Calculated properties

When an O atom (neighbours Zn at 1.96 Å (which has 4 O), In at 2.08 Å (4 O), In at 2.13 Å (5 O), In at 2.46 Å (5 O); 2.51 Å from the defect) at an O vacancy (charge +2; the missing O was bonded to 1 In, 1 Ga and 1 Zn; nearest metals Ga at 2.0 Å, Zn at 2.1 Å, In at 2.3 Å, Ga at 2.6 Å and Ga at 3.3 Å) in low-density non-crystalline InGaZnO$_4$ (mass density 5.53 g/cm³) is calculated with HSE06 ΔSCF on r²SCAN geometries (remark: not checked against measurements; a learned potential made the glass; includes a lasting rearrangement of the glass; without the cell's charged background, about 0.2 eV higher per unit of positive charge), the XPS chemical shift ΔE$_b$ of the O 1s level relative to its mean in the defect-free film is 0.60 eV.

We ran LAK on r²SCAN geometries on the 84 O atoms in a-GaZnO (Ga:Zn = 1:2) (defect-free, quenched sample 1) (remark: such values missed their lab check; a learned potential made the glass) and found that its overall mean magnitude of the ¹⁷O NMR quadrupolar coupling C_Q is 3.37 MHz, its mean abs(C_Q) of ¹⁷O (40 sites, O–metal CN = 3) is 4.29 MHz and its mean abs(C_Q) of ¹⁷O (44 sites, O–metal CN = 4) is 2.53 MHz.

When Pt5 cluster adsorbed on clean TiN(100) (lowest heaped or upright form) is calculated with r²SCAN+rVV10, the shortest Pt-Pt distance in the cluster is 2.50 angstrom, the d$_{min}$(N_surf) is 1.98 angstrom, the Bader net charge on the supported cluster (positive = electron-deficient) is -1.81 e, the net Hirshfeld spin moment of the cluster is 0.0 μB and the binding energy of the cluster to the surface, relative to the free cluster in the same frozen geometry (positive if bound) is 11.20 eV.

We ran ωB97M-V without VV10//ωB97X-D3(BJ) on gaseous Co(CO)2 (name: dicarbonylcobalt) (remark: not checked against measurements) and found that its mean static electronic polarizability volume α′ is 11.1 Å^3.

When hydrogen transfer to the surface (SiH$_2$Cl$_2$* → SiHCl$_2$* + H*) on Si-terminated C54-TiSi$_2$(111) with an initial Cl adatom density of 10.3 nm⁻² (1.36 nm² cell) is calculated with r²SCAN+rVV10//rev-vdW-DF2 (remark: the same calculation in rev-vdW-DF2 missed its lab check on clean surfaces' barriers; the layer has a lower arrangement that the search missed; the surface itself rearranges; counts from the reactant's rearranged layer; the top may be too high, as its layer is in a higher form than the reactant's; may include a further rebuilding of the surface), the TS energy vs. gas-phase reactant is 1.32 eV.

When the aqueous equilibrium [SbCl(OH)3]⁻ + Cl⁻ + H⁺ ⇌ [SbCl2(OH)2]⁻ + H2O is calculated with ωB97M-V/SMD//B3LYP-D4 with no outer waters and a literature proton hydration energy (remark: not checked against measurements, and ωB97M-V/SMD's mean absolute error on binding constants is 8.1 log units), the log K at 25 °C is 8.6 and the standard Gibbs free energy change for the reaction at 25 °C is -49.0 kJ mol⁻¹.

When the gas-phase EI fragmentation (CF$_3$)$_2$CHOH + e⁻ → [(CF$_3$)$_2$COH]⁺ + H + 2e⁻ (parent molecule: hexafluoroisopropanol) is calculated with CCSD(T)//ωB97X-D3(BJ), the E$_{th}$ (thermochemical, 0 K) is 12.84 eV.

We ran r²SCAN+rVV10 on the etch step *ReF3 + *F → ReF4(g) (the Re is an adatom, and takes F from the terrace) on Re(0001) with 8.6×10¹⁴ F/cm² on its terrace (1.05 nm² cell) (remark: not checked against measurements; the open-shell product is less sure) and found that its maximum energy climb along the path through desorption, from any state to a later one is 3.94 eV.

We ran HSE06 on r²SCAN geometries on an In atom (neighbours O at 2.12, 2.13, 2.18, 2.19 and 2.29 Å; nearest metal Ga at 3.06 Å; 5.94 Å from the defect) at an O vacancy holding one H (charge 0; as H on metal; the missing O was bonded to 3 In; nearest metals In at 1.9 Å, In at 2.1 Å, Ga at 3.2 Å, In at 3.3 Å and In at 3.5 Å) in a-InGaO (In:Ga = 1:1) (remark: a learned potential made the glass; it may ionize in a larger cell; this form is never the stable one in HSE06) and found that its s-channel spin population in the atom's projector augmented-wave sphere is 0.003 electrons, its p-electron spin moment of the atom within its PAW sphere is 0.000 electrons and its atomic d spin population ρ$_d$ within the PAW radius is 0.000 electrons.

We ran ωB97X-D3(BJ) on gaseous SiCpH2⁺ (singlet, cation of: (cyclopentadienyl)dihydridosilicon) and found that its shortest central atom–ligand distance d(Si–C) is 1.929 angstrom, its longest Si–C distance from the central atom to a ligand is 2.975 angstrom, its center–ligand internuclear distance R(Si–H) is 1.473 angstrom, its narrowest Cp-Si-H angle is 92 deg, its max ∠(Cp–Si–H) is 148 deg and its H–Si–H interatomic angle is 120 deg.

We ran HSE06-D3//r²SCAN+rVV10 on AlCl3 on the bare AlN(10-10) surface (coverage 1.08 per nm², intact) (remark: not checked against measurements; at best metastable, as a reacted form is lower in r2SCAN+rVV10) and found that its binding energy relative to ½ Al$_2$Cl$_6$ (negative = more stable than ½ Al$_2$Cl$_6$) is -3.94 eV.

When H bound to the Al vacancy in Al$_2$Cu in I4/mcm (H next to 2 Al) is calculated with r²SCAN, the net Bader charge of hydrogen is -0.92 e and the V$_{Bader}$(H) is 9.1 Å^3.

We ran r²SCAN (VASP) on Cd on Au's site at the coherent twin boundary on (111) in Au in Fm-3m and found that its Bader charge on Cd at the site closest to the fault plane is 0.7 e, its distance from Cd on the site closest to the fault plane to its nearest Au neighbor is 2.923 angstrom, its Cd off-site displacement (site nearest the fault plane) is 0.00 angstrom, its Bader charge of Cd far from the fault is 0.7 e, its smallest cadmium–gold separation well away from the fault is 2.921 angstrom and its off-center displacement of Cd far from the fault is 0.00 angstrom.

When Hf-site Ti (Ti$_{Hf}$) in ordered Hf$_{0.5}$Zr$_{0.5}$O$_2$ in Pc (polar orthorhombic phase, Hf and Zr in alternate (001) planes, charge +2, spin 1, about C1 symmetry, nucleus: O with 1 Ti at 1.94 Å, 2 Zr at 2.16 to 2.36 Å and 1 Hf at 2.31 Å, 2.66 Å from the atom with the most spin) is calculated with PBEsol on HSE06 geometries (remark: a lower, rearranged state exists), the a$_{iso}$(¹⁷O) is -1.29 MHz, the anisotropic ¹⁷O hyperfine coupling constant b (A∥ = a + 2b) is -3.06 MHz, the quadrupolar coupling constant χ of oxygen-17 is 1.08 MHz and the site spin magnetisation (Voronoi-cell integration) is 0.039 electrons.

We ran PBEsol on r²SCAN geometries on Cu hopping between interstitial positions in CNb in Fm$\bar{3}$m (remark: not checked against measurements; the ideal crystal is unstable in this method) and found that its migration energy for three-dimensional diffusion is 2.46 eV and its formation energy of the highest transition state for Cu migration, referenced to bulk Cu is 7.98 eV.

When a P–C defect pair (P$_{Si}$–C$_{Si}$) in α-quartz O$_2$Si in P3$_2$21 (charge 0, spin 1/2, about C1 symmetry, nucleus: O with 1 C at 1.35 Å and 1 Si at 1.62 Å, 1.35 Å from the atom with the most spin) is calculated with HSE (remark: this charge is never the stable one), the a$_{iso}$(¹⁷O) is -19.1 MHz, the anisotropic ¹⁷O hyperfine coupling constant b (A∥ = a + 2b) is -16.5 MHz, the quadrupolar coupling constant χ of oxygen-17 is -9.43 MHz, the quadrupole asymmetry parameter is 0.27, the site spin magnetisation (Voronoi-cell integration) is 0.088 electrons and the net s-electron spin within the atom's projector augmented-wave sphere is 0.002 electrons.